Computed values

r²SCAN run on monoclinic Ca2BN (C2/m), neutral calcium vacancy defect (Vac(Ca)) (3-fold site), 24-atom simulation cell finished: avg. 1NN radial relaxation around the defect (+ outward, − inward) = 0.170 Å, largest displacement of a host atom = 0.200 Å
r²SCAN run on triclinic HfTiCr6C4N4 (P-1) finished: calculated energy gap = 0.00 eV
PBEsol+D3(BJ) run on NaSrLaF6 (P3), neutral F vacancy (next to 8 F, 2 La, 1 Na and 1 Sr), 27-atom cell finished: total spin moment ms of the cell = 1 μ_B, largest local magnetic moment (spin contribution) = 0.194 μ_B
HSE run on orthorhombic Pd8InGa2 (Immm) (remark: doubtful: it includes the strain energy of another functional's geometry) finished: ΔEf = -0.67 eV/atom
rMS-RPBEl run on rhombohedral CsCeS2 (R-3m) finished: calculated energy gap = 0.25 eV
rVV10 run on Yb2CN2O2 (P-3m1), S substituting for N, 1 in 8 (remark: doubtful: it includes the strain energy of another functional's geometry) finished: substitutional energy = 4.03 eV
LDA run on tetragonal SrCa2Zn2 (I4/mmm) finished: density of states N(E) averaged over approximately EF ± 0.2 eV = 1.002 states/eV per atom
r²SCAN+D3(BJ) run on orthorhombic H2HgNBr (Pmma) finished: θD from elastic constants = 166.3 K
PET-OMat-S (machine-learned potential) run on triclinic NbW2MoS8 (P1), tungsten-site bismuth (Bi(W)) (site 1 of 2), site fraction 1/6 (remark: doubtful: it includes the strain energy of another functional's geometry) finished: substitutional energy = 4.80 eV
HSEsol run on fergusonite YTaO4 (C2/c), (110) surface, t_film = 9.5 Å finished: ionization potential (IP) = 6.29 eV
GGA-PBEsol run on monoclinic HfNb6Mo2 (C2/m) finished: V/N = 17.3 A^3/atom
r²SCAN run on triclinic Co4Sb4Te3S (P1) (remark: doubtful: the average over energy may be far from the value at the Fermi level itself, and can even change the other way) finished: density of states N(E) averaged over approximately EF ± 0.4 eV = 0.274 states/eV per atom
r²SCAN+SOC run on hexagonal LaZnIn (P63mc), zinc-site cadmium (Cd(Zn)), site fraction 1/8 finished: density of states N(E) averaged over approximately EF ± 0.4 eV = 0.253 states/eV per atom
PBEsol+D3(BJ) run on monoclinic Al6NP4As (Pm), neutral aluminum vacancy defect (Vac(Al)) (site 4 of 6), 48-site supercell, all Δμ = 0 relative to the elemental phases (remark: doubtful: it includes the strain energy of another functional's geometry) finished: formation energy E_f = 4.55 eV
GGA-PBEsol run on cubic Cs2KCrBr6 (Fm-3m), (110) surface, t_film = 7.9 Å finished: magnetic moment = 0.30 μB/atom
GGA-PBEsol run on rhombohedral InSnSb (R3m), (11-20) surface, t_film = 8.5 Å finished: density of states N(E) averaged over approximately EF ± 0.2 eV = 0.354 states/eV per atom
HSE run on cubic MgPtIn (F-43m), (110) surface, t_film = 13.4 Å (remark: doubtful: it includes the strain energy of another functional's geometry) finished: surface energy = 0.96 J m-2
optB86b-vdW run on ScAlN2, film with its surfaces parallel to the (001) planes, approximately 8 Å thick, {100} in cubic notation finished: electron affinity = 2.51 eV
r²SCAN run on Gd2Ti2O7 (Fd-3m), V substituting for Ti, 1 in 8 finished: total spin moment ms of the cell = 57 μ_B, largest local magnetic moment (spin contribution) = 6.896 μ_B
r²SCAN+SOC run on trigonal Ba3Cu4P4 (P-3m1), neutral phosphorus self-interstitial (P(i)), 33-site supercell, all Δμ = 0 relative to the elemental phases (remark: doubtful: it includes the strain energy of another functional's geometry) finished: formation energy E_f = 0.27 eV
r²SCAN run on orthorhombic K2FeC4O4 (Fddd), iron-site rhodium (Rh(Fe)), site fraction 1/4 finished: substitutional energy = 2.56 eV
HSE run on hexagonal YbHgSn (P63mc), (11-20) surface, t_film = 4.8 Å (remark: doubtful: the cells may differ in a second way, such as a distortion that only some of them made, so their differences needn't come from the stated change) finished: work function φ = 4.00 eV
HISS run on cubic Zr2AgS4 (Fd-3m), sulfur-site chlorine (Cl(S)), site fraction 1/32 finished: density of states N(E) averaged over approximately EF ± 0.4 eV = 0.323 states/eV per atom
mBEEF run on orthorhombic Pb2SBr2 (Cmcm) finished: calculated energy gap = 2.18 eV
r²SCAN run on Ta2MoN3 (P-6m2), (11-20) surface, 4.4 Å film finished: density of states N(E) averaged over approximately EF ± 0.2 eV = 0.740 states/eV per atom
r²SCAN run on monoclinic Ba2Mg3Pt2 (C2/m), (110) surface, t_film = 12.0 Å finished: surface energy = 0.79 J m-2
r²SCAN run on In8P3As2Sb3 (Cm), neutral In vacancy (site 8 of 8), 48-atom cell (remark: doubtful) finished: total spin moment ms of the cell = 0.063 μ_B, largest local magnetic moment (spin contribution) = 0.038 μ_B
rVV10 run on monoclinic Ge3AsP2 (C2/m) (remark: without LO-TO splitting) finished: ω_max(Γ) = 344 cm⁻¹
CHGNet 0.3.0 (machine-learned potential) run on trigonal Tl2CrF6 (P-3m1) finished: lowest zone-centre optic mode frequency (negative when imaginary) = 20.89 cm⁻¹
HSE03 run on ZrPdAg (P63/mmc), (11-20) surface, 7.1 Å film (remark: doubtful: it includes the strain energy of another functional's geometry) finished: surface energy = 1.41 J m-2
LDA run on tetragonal TaWMo (I4mm), (110) surface, t_film = 13.5 Å (remark: doubtful: it includes the strain energy of another functional's geometry) finished: surface energy = 3.50 J m-2
sX-LDA run on trigonal K2Mg2Si2O7 (P-31m), (10-10) surface, t_film = 4.4 Å finished: calculated lowest direct bandgap = 4.505 eV